Formula & Space group & System & Functional & Remark & Result \\
\hline
Tl$_{2}$C$_{2}$O$_{4}$ & No. 14 & - & r2SCAN+rVV10 & - & 1D u$_{rms}$(Tl) at 298 K 0.152 Å; 1D u$_{rms}$(C) at 298 K 0.134 Å; 1D u$_{rms}$(O) at 298 K 0.158 Å \\
layered perovskite La$_{2}$Ag$_{2}$Ti$_{3}$O$_{10}$ & - & - & r2SCAN meta-GGA & - & wavenumber shift per unit pressure of the highest-lying mode 6.2 cm-1/GPa; mode Grüneisen parameter of the highest-frequency phonon 0.97; lowest mode Grüneisen parameter γ$_{i}$, excluding modes below 50 cm-1 0.34; bulk modulus 135 GPa \\
BaInAlF$_{6}$ & No. 156 & - & r2SCAN meta-GGA & - & average second-order on-site IFC of Ba atoms 71 N/m; average second-order on-site IFC of In atoms 49 N/m; average second-order on-site IFC of Al atoms 380 N/m; average second-order on-site IFC of F atoms 112 N/m \\
NH$_{4}$La(SO$_{4}$)$_{2}$ & No. 11 & - & r2SCAN meta-GGA & - & E$_{hull}$ 0.0 meV atom⁻¹; energy of cohesion 4.59 eV/atom; density ρ 3.26 g/cm³ \\
Ca$_{2}$ZnSi$_{2}$O$_{7}$ & No. 113 & conduction-band electrons & HSE06 with spin–orbit coupling & - & thermoelectric power at 600 K and a carrier density of 1e+18 cm⁻³ -486 μV/K; thermoelectric power at 600 K and a carrier density of 1e+19 cm⁻³ -291 μV/K; thermoelectric power at 600 K and a carrier density of 1e+20 cm⁻³ -118 μV/K \\
DyMoB$_{4}$ & No. 55 & - & HSE06 hybrid DFT & - & thermoelectric power of the undoped crystal at room temperature 3 μV/K; thermoelectric power of the undoped crystal at 600 K -17 μV/K; thermoelectric power of the undoped crystal at 900 K -27 μV/K \\
BaMn(AsO4)2 & C2/m & at 600 K & r2SCAN+U & - & frequency at 50% cumulative lattice thermal conductivity 144 cm⁻¹; frequency at 90% cumulative lattice thermal conductivity 479 cm⁻¹ \\
tetragonal spinel LiZnNbO$_{4}$ & - & - & r2SCAN meta-GGA & - & average second-order on-site IFC of Li atoms 53 N/m; average second-order on-site IFC of Zn atoms 163 N/m; average second-order on-site IFC of Nb atoms 523 N/m; average second-order on-site IFC of O atoms 220 N/m \\
Dy$_{2}$O$_{2}$Te & No. 139 & conduction-band electrons & r2SCAN with spin–orbit coupling & The undoped crystal's own electrons and holes change the coefficient by 10 μV/K or more up to 10¹⁸ per cm³ at 900 K, and the second set's often at heavier doping and lower temperature too. Those values hang on the gap, and on giving electrons and holes the same relaxation time. r2SCAN usually makes a gap too narrow. In the DFT code and without spin-orbit coupling, HSE06 gives these bands a gap of 1.68 eV & thermoelectric power at room temperature and a carrier density of 1e+18 cm⁻³ -634 μV/K; thermoelectric power at room temperature and a carrier density of 1e+19 cm⁻³ -436 μV/K; thermoelectric power at room temperature and a carrier density of 1e+20 cm⁻³ -237 μV/K; thermoelectric power at room temperature and a carrier density of 1e+21 cm⁻³ -55 μV/K \\
ordered Ba$_{0.25}$Sr$_{0.75}$S & No. 65 & evaluated at temperature T = 300 K & r2SCAN+rVV10 & - & 50% thermal conductivity accumulation frequency at 100 nm grain size 73 cm⁻¹; 90% thermal conductivity accumulation frequency at 100 nm grain size 143 cm⁻¹ \\
alpha-BeBr$_{2}$ & - & - & r2SCAN+rVV10 & - & phonon cutoff frequency 611 cm⁻¹; arithmetic mean of the phonon frequencies 229 cm⁻¹; Debye temperature Θ$_{D}$ based on the mean phonon frequency ⟨ω⟩ 439 K; widest gap in the phonon density of states 174 cm⁻¹; vibrational zero-point energy 42.6 meV atom⁻¹; constant-volume specific heat capacity at 298 K 0.384 J/(g K) \\
ordered Sc$_{0.25}$Ga$_{0.75}$N & No. 8 & - & r2SCAN meta-GGA & - & constant-volume specific heat capacity at 298 K 0.462 J/(g K) \\
Gd$_{11}$Y$_{5}$O$_{24}$ & No. 5 & - & r2SCAN and HSE06 & signs depend on the cell's orientation & piezoelectric matrix element d$_{14}$ (strain-charge form) 0.0 pC/N; piezoelectric matrix element d$_{16}$ (strain-charge form) 0.1 pC/N; piezoelectric matrix element d$_{21}$ (strain-charge form) 0.0 pC/N; piezoelectric matrix element d$_{22}$ (strain-charge form) 0.1 pC/N; piezoelectric matrix element d$_{23}$ (strain-charge form) 0.0 pC/N; piezoelectric matrix element d$_{25}$ (strain-charge form) 0.0 pC/N \\
Ta$_{3}$Co$_{3}$C & No. 227 & - & r2SCAN meta-GGA & In frozen waves, with the same functional and other k-points, the mode nearest to the one at 104i cm⁻¹ lies at 90i, so that frequency is doubtful & bulk modulus 209 GPa \\
zircon-type ScPO$_{4}$ & - & evaluated at temperature T = 300 K & r2SCAN meta-GGA & - & κ$_{ph}$ 17 W/mK; lattice contribution to thermal conductivity in the isotopically pure limit 17 W/mK; phonon thermal conductivity for a grain size of 100 nm 12 W/mK; lattice thermal diffusivity 6.7 mm²/s; isochoric heat capacity Cv 2.55 MJ/(m³ K); mode-heat-capacity-weighted average anharmonic linewidth as a percentage of frequency 1.1 \\
ordered Sr$_{0.8}$Ca$_{0.2}$O & No. 87 & - & r2SCAN meta-GGA & - & vibrational contribution to the free energy at 50 K 43 meV atom⁻¹; vibrational contribution to the free energy at 100 K 41 meV atom⁻¹; vibrational contribution to the free energy at 200 K 28 meV atom⁻¹; vibrational contribution to the free energy at 298 K 6 meV atom⁻¹; vibrational contribution to the free energy at 600 K -104 meV atom⁻¹; vibrational contribution to the free energy at 1000 K -309 meV atom⁻¹ \\
PbCl2-type BaF$_{2}$ & - & conduction-band electrons & r2SCAN with spin–orbit coupling & - & thermoelectric power at 600 K and a carrier density of 1e+18 cm⁻³ -557 μV/K; thermoelectric power at 600 K and a carrier density of 1e+19 cm⁻³ -360 μV/K; thermoelectric power at 600 K and a carrier density of 1e+20 cm⁻³ -178 μV/K; thermoelectric power at 600 K and a carrier density of 1e+21 cm⁻³ -62 μV/K \\
Si & - & Si 2p3/2 & HSE06 hybrid DFT & - & binding energy below the valence band edge 98.82 eV \\
CuGaTeSe & No. 160 & - & r2SCAN with spin–orbit coupling & The undoped crystal's own electrons and holes change the coefficient by 10 μV/K or more up to 10²⁰ per cm³ at 300 K, up to 10²¹ at 600 K and up to 10²¹ at 900 K, and the second set's often at heavier doping and lower temperature too. Those values, of which some even have their sign reversed, hang on the overlap, and on giving electrons and holes the same relaxation time. r2SCAN can close a real gap. HSE06 gives these bands no gap & 300 K conductivity-to-relaxation-time ratio (undoped) 46 ×10¹⁸ per Ω m s; 600 K conductivity-to-relaxation-time ratio (undoped) 54 ×10¹⁸ per Ω m s; 900 K conductivity-to-relaxation-time ratio (undoped) 63 ×10¹⁸ per Ω m s \\
Tl$_{2}$Se$_{3}$ & No. 15 & - & r2SCAN and r2SCAN+rVV10 & has imaginary modes & high-frequency dielectric constant 13.8; refractive index n 3.71; birefringence 0.791; reflectance in the transparent region below the gap 0.331; electronic polarizability 26.7 Å³ per formula unit; highest infrared-active longitudinal optical mode frequency 155 cm⁻¹ \\
ordered CdTe$_{0.75}$Se$_{0.25}$ & No. 25 & - & r2SCAN with spin–orbit coupling & The undoped crystal's own electrons and holes change the coefficient by 10 μV/K or more up to 10¹⁸ per cm³ at 900 K, and the second set's often at heavier doping and lower temperature too. Those values hang on the gap, and on giving electrons and holes the same relaxation time. r2SCAN usually makes a gap too narrow. HSE06 gives these bands a gap of 1.16 eV & thermoelectric power of the undoped crystal at 600 K -500 μV/K; thermoelectric power of the undoped crystal at 900 K -336 μV/K \\
Rb$_{3}$MgH$_{5}$ & No. 140 & conduction-band electrons & HSE06 with spin–orbit coupling & - & thermoelectric power at room temperature and a carrier density of 1e+18 cm⁻³ -573 μV/K; thermoelectric power at room temperature and a carrier density of 1e+19 cm⁻³ -376 μV/K; thermoelectric power at room temperature and a carrier density of 1e+20 cm⁻³ -190 μV/K; thermoelectric power at room temperature and a carrier density of 1e+21 cm⁻³ -58 μV/K \\
D022 VNi3 & I4/mmm & at 300 K & r2SCAN meta-GGA & - & median mean free path of heat-carrying phonons 19 nm; median v$_{g}$ (heat carriers) 2.6 km s⁻¹; median lifetime of heat-carrying phonons 8.0 ps \\
BaNb4O11 & P6322 & - & r2SCAN meta-GGA & - & formation energy from the elements -3.00 eV/atom \\